Calculations on BeGeN₂ (#160) with r²SCAN+rVV10 yield an enthalpy of formation of -0.7 eV/atom.
Calculations on Be₄PtRh (#22) with revTPSS yield an enthalpy of formation of -0.6 eV/atom.
Calculations on Al₂ZnHg₂Ni₄ (#139) with r²SCAN yield an enthalpy of formation of -0.3 eV/atom.
Calculations on OsRe₅Ti₁₄ScB₁₈ (#38) with r²SCAN yield an enthalpy of formation of -0.9 eV/atom.
With r²SCAN, we obtain for KY3ThCoNi2C9 (Pmn21) an enthalpy of formation of -0.3 eV/atom.
Calculations on SnZr₂InTe₂ (#115) with r²SCAN yield an enthalpy of formation of -0.8 eV/atom.
Calculations on Ta₅Ti₃C₄ (#160) with r²SCAN yield an enthalpy of formation of -0.7 eV/atom.
With r²SCAN, we obtain for ordered NaMg₁.₂Zn₀.₈AlS₄ (#7) an enthalpy of formation of -1.4 eV/atom.